Computed values

H/Ge(001)-(2×1), reaction AsH3(g) + H* → AsH2* + H2(g) (exchange with a surface group; the two bonds swap partners) at a surface Ge atom, slab model with a 2.56 nm² lateral cell by r2SCAN+rVV10 => TS distance between the As and Ge atoms that become bonded 3.04 Å, d(H–H) at the TS (bond formed) 0.89 Å, transition-state interatomic distance of the As–H bond broken in the reaction 1.90 Å, transition-state interatomic distance of the Ge–H bond broken in the reaction 1.94 Å, lower bound on ν_imag at the transition state 695 cm-1